Calculated properties

Crystal  System  Theory  Remark  DH/DD at 100 °C  DH/DD at 200 °C  DH/DD at 300 °C  DH/DD at 400 °C
interstitial H in amorphous InGaZnO4  168-atom sample no. 8  r2SCAN + transition-state theory  a learned potential made the glass; not checked against measurements  1.4  1.4  1.4  1.4